We ran ωB97M-V without VV10//ωB97X-D3(BJ) on gaseous AuF3 (name: gold trifluoride) (remark: not checked against measurements) and found that its mean static electronic polarizability is 5.51 Å³.
We ran HISS on an O vacancy in amorphous InGaZnO4 of low density (5.53 g/cm³) (168-atom sample no. 6) (remark: a learned potential made the glass; not checked against measurements) and found that its long-range migration barrier from the deepest site (charge +2) is 1.74 eV.
When the etch step Cl2(g) → Cl (on 1 Hf and 1 O) + Cl (on 1 Hf) (Cl2 breaking its Cl-Cl bond) on adsorbate-free m-HfO$_2$($\bar{1}$11) (simulation cell with a 1.31 nm² cross-section parallel to the surface) is calculated with r2SCAN+rVV10 (remark: the saddle covers only a later part of the step), the Cl-Cl distance at the transition state (a bond that the reaction breaks) is 2.74 Å and the lower bound on the transition state's imaginary frequency is 85 cm-1.
When an O atom (neighbours Ga at 1.90 Å (which has 3 O), Zn at 2.00 Å (4 O), Zn at 2.04 Å (5 O), Zn at 2.04 Å (4 O); 2.76 Å from the defect) at an O vacancy (charge +1; the missing O was bonded to 1 Ga and 3 Zn; nearest metals Ga at 1.6 Å, Zn at 2.0 Å, Zn at 2.0 Å, Zn at 2.6 Å and Zn at 3.5 Å) in amorphous phase of In-Ga-Zn-O with 1:3:6 cation stoichiometry is calculated with LAK on r2SCAN geometries (remark: a learned potential made the glass; this form is never the stable one in HSE06), the net s spin on the atom (in its PAW sphere) is 0.005 electrons and the net p spin on the atom (in its PAW sphere) is 0.050 electrons.
We ran HISS + transition-state theory with a kT/h prefactor on a Si dangling bond back-bonded to three C atoms near the interface of SiO$_2$ on the polar (0001) and (000-1) faces of 4H-SiC (0.8 Å into the 4H-SiC from interface 1, the Si face, (0001), of 4H-SiC against SiO2, total charge -1, reaction: Si-H + H in a bond of the channel → bare Si + H2) (remark: one path at one site in one model; the bonds that change differ from those named; an end point may not be fully relaxed; more than one step, with one saddle converged; the reactants have a lower arrangement; the same calculation in HSE06 missed its lab check) and found that its log10 of the zero-point-corrected forward rate per second (at 125 °C) is 9.9 and its log10 of the zero-point-corrected forward rate per second (at 400 °C) is 11.4.
We ran rev-vdW-DF2 on CH$_2$NH on the (111) surface of nickel (remark: this method missed its lab check) and found that its adsorption energy (negative if bound) is -1.35 eV and its formation energy (against CH4(g), NH3(g) and H2(g)) is 1.06 eV.
We ran HSE06 on r2SCAN geometries on an O atom (bonded to 1 In and 3 Ga; 3.50 Å from the defect) at interstitial H (charge +1; as a hydroxyl; nearest metals Ga at 2.5 Å, Ga at 2.6 Å, In at 2.7 Å, Ga at 2.7 Å and In at 2.9 Å) in amorphous oxide of In and Ga in the atomic ratio 1:2 (remark: such values missed their lab check; a learned potential made the glass; includes a lasting rearrangement of the glass) and found that its quadrupole coupling C_Q of ¹⁷O is 2.34 MHz.
We ran r2SCAN+rVV10 on a 5-layer stack of WS2 in AbA BcB AbA BaB AbA stacking (sites lettered from the bottom, anions in capitals) and found that its lattice constant (fixed at the lone layer's) is 3.173 Å.
We ran r2SCAN + a wind-force scattering model on the vacancy-mediated Ti self-diffusion jump in titanium disilicide in Cmcm, orthorhombic (d = 3.53 Å, Δ(x, y, z) = (1, 0, 0) in fractional coordinates) (remark: this method missed its lab check; its sign is often wrong in transition metals) and found that its electron-wind coefficient K, the wind's effective charge times the resistivity (negative if pushed along the electron flow) (current along the jump) is -400 μΩ cm.
When Se-substitutional F in freestanding ML 1T-HfSe$_2$ is calculated with dielectric-dependent range-separated hybrid r2SCAN (remark: a shallow level, mostly set by the cell's size; depends on the cell's size; such values missed their lab check), the transition level above valence band (+1/0) is 1.52 eV, the transition level below conduction band (+1/0) is 0.54 eV and the transition level relative to the vacuum level (+1/0) is -4.98 eV.
We ran rev-vdW-DF2 on the reaction Rh(acac)3* → Rh(CH3C(O)CHC(CH2)O)(acac)2* + H* on Rh(111) precovered with 5.7 CO per nm² (1.57 nm² cell, acac: acetylacetonate) (remark: this method missed its lab check on clean surfaces' barriers) and found that its activation barrier from the adsorbed reactant is 0.40 eV and its energy of the transition state less that on the clean surface, both relative to the gas is -0.01 eV.
We ran HSE06 on r2SCAN geometries on an O atom (bonded to 3 Ga; 2.96 Å from the defect) at interstitial H (charge -1; as a hydroxyl; nearest metals Ga at 2.4 Å, Ga at 2.6 Å, Ga at 2.6 Å, Ga at 2.8 Å and Zn at 2.8 Å) in amorphous oxide of Ga and Zn in the atomic ratio 5:1 (remark: such values missed their lab check; a learned potential made the glass; it may ionize in a larger cell; metals trap two of the electrons, and in HSE06 such forms are almost never as stable as charge +1; includes a lasting rearrangement of the glass; the sign means little, as η is near 1) and found that its quadrupole coupling C_Q of ¹⁷O is -4.54 MHz.
When a W interstitial defect in zinc-blende gallium arsenide (charge state q = 0) is calculated with PBEsol (partly with r2SCAN force constants) + T-matrix (remark: not checked against measurements; from a small supercell, whose images affect the defect strongly; the force constants are rough), the resonant phonon-scattering frequency is 1.5 THz.
When the reaction [C4H10Si]H* + MoCl5 → [C4H10Si]MoCl4* + HCl at a full inhibitor layer of butylsilane (bound by SiH3(nBu) + H* → SiC4H11* + H2; 2.7 per nm²), less one molecule per cell, on OH-terminated amorphous Al$_2$O$_3$ (7.2 OH nm⁻²) (cell footprint 1.11 nm²) is calculated with rev-vdW-DF2//r2SCAN+rVV10 (remark: not checked against measurements; one patch of a glass that a learned potential made; the slab has a lower form), the transition-state energy (relative to the separated reactants) is 0.00 eV, the activation barrier (from the adsorbed state) is 1.14 eV, the reaction energy (from the separated reactants to the adsorbed products) is -0.34 eV and the reaction energy (from the separated reactants to the separated products) is -0.06 eV.
We ran HSE06-D3(BJ)//r2SCAN+rVV10 on the etch step (*Si)(*SiH)2SiH + HBr(g) → (*SiH)2SiHBr + *SiH (HBr breaking the Si-Si back bond) on Si(110), with one H on each top Si atom (1.25 nm² cell) (remark: its k-points omit Γ, so the gap may be too wide) and found that its theoretical gap of the thin slab with its surface states (before the step) is 2.51 eV, its highest occupied level of the slab (before the step, relative to vacuum) is -5.54 eV, its lowest unoccupied level of the slab (before the step, relative to vacuum) is -3.03 eV, its theoretical gap of the thin slab with its surface states (at the transition state) is 2.21 eV and its theoretical gap of the thin slab with its surface states (with the products adsorbed) is 2.54 eV.
When gaseous SiS2 (name: silicon disulfide) is calculated with ωB97X-D3(BJ), the harmonic wavenumber (mode 1 of 4 in ascending order) is 203 cm-1, the harmonic wavenumber (mode 2 of 4 in ascending order) is 203 cm-1, the harmonic wavenumber (mode 3 of 4 in ascending order) is 546 cm-1 and the harmonic wavenumber (mode 4 of 4 in ascending order) is 964 cm-1.
When a pair made of an As vacancy and an Al vacancy in cubic aluminum arsenide (ground-state configuration in each charge state) is calculated with DD-r2SCAN (remark: not checked against measurements), the lowest principal value of the elastic dipole (positive if it expands the crystal) (charge +1, Fermi level at the valence band top) is -0.9 eV, the middle principal value of the elastic dipole (positive if it expands the crystal) (charge +1, Fermi level at the valence band top) is 0.9 eV and the highest principal value of the elastic dipole (positive if it expands the crystal) (charge +1, Fermi level at the valence band top) is 4.8 eV.
We ran B3LYP-D4/C-PCM on the Si–Cl bond-breaking reaction of SiH$_2$(SiH$_3$)–Cl, a cluster model for Si following halogen-based etching, with OH⁻(aq) (direct reaction in 1 M etchant without forming an adduct, 3 extra explicit solvent waters) (remark: this method missed its lab check; rough, as its top isn't a saddle) and found that its Gibbs energy rise at 25 °C (between the two points that set ωB97M-V's barrier) is 33.6 kJ/mol.
We ran HSE06-D3(BJ)//r2SCAN+rVV10 on the etch step (*O)Si(CH3)3 + HF(g) → *OH + SiF(CH3)3(g) (HF breaking the last Si-O back bond) on single-silanol-terminated (101) surface of α-cristobalite SiO$_2$ with a hydroxyl density of 4.9 nm⁻² (computational cell spanning 1.63 nm² in the surface plane) and found that its lowest unoccupied level of the slab (after the step, with any gaseous product gone, relative to vacuum) is -1.45 eV.
When the gas-phase dissociation Mo(iPrCp)2H2⁻ → Mo(iPrCp)H2⁻ + iPrCp is calculated with ωB97M-V//ωB97X-D3(BJ) (remark: not checked against measurements; the double hybrid and the other functionals disagree; a ground state's spin is unsure; the ion is at best metastable), the dissociation energy at 0 K is 3.44 eV.
We ran harmonic transition-state theory on rev-vdW-DF2 on splitting of WO(OH)* into co-products WO* and OH* on the (110) face of tungsten (remark: this method missed its lab check on barriers) and found that its log10 of the forward rate constant in s⁻¹ (200 °C) is 1.2, its log10 of the forward rate constant in s⁻¹ (300 °C) is 3.2, its log10 of the forward rate constant in s⁻¹ (400 °C) is 4.6 and its log10 of the backward rate constant in s⁻¹ (300 °C, per site at unit coverages) is 9.9.
When Sc-substituted rutile TiO$_2$ (8-f.u. supercell, 2 Sc_Ti, 1 oxygen vacancy) ((101) film commensurately strained to a MoO$_2$ substrate, minimum-energy configuration among those examined, P1, ideal rutile crystal axes, single domain, 0 K, all strains held constant) is calculated with r2SCAN+rVV10 with PBEsol's Born charges and ε∞ (remark: this method missed its lab check; undoped rutile TiO2 comes out much too soft), the lowest principal static permittivity is 17.3, the middle principal static permittivity is 38.4 and the highest principal static permittivity is 74.6.
We ran GGA-PBEsol on an NbOI2-type monolayer of NbOCl2 (at -2% strain along the halogen-bridged axis with the other axis held, relaxed from a polar start) (remark: the same calculation in r2SCAN+rVV10 missed its lab check) and found that its polar displacement of the metals along the metal-oxygen chain axis is 0.117 Å.
When a B interstitial defect in wurtzite indium nitride in P6$_3$mc, hexagonal is calculated with HSE06 + a hydrogenic model with r2SCAN's band mass (remark: an unsure finite-size correction; a lower state may be missing; this method missed its lab check), the transition level above valence band (+3/+2) is 0.63 eV, the transition level below conduction band (+3/+2) is 0.05 eV, the transition level above valence band (+2/+1) is 0.66 eV, the transition level below conduction band (+2/+1) is 0.02 eV, the transition level above valence band (+1/0) is 0.68 eV and the transition level below conduction band (+1/0) is 0.00 eV.